{"compound": "IrNiSi2Ti2", "space_group": "Pmn21", "system": "biaxially strained by +3% in the (100) plane, cell otherwise fixed", "method": "DFT-r2SCAN", "mean distance to the nearest neighbour [Å]": 2.479, "shortest distance from Ir to its first shell of neighbours [Å]": 2.380, "longest distance from Ir to its first shell of neighbours [Å]": 2.446}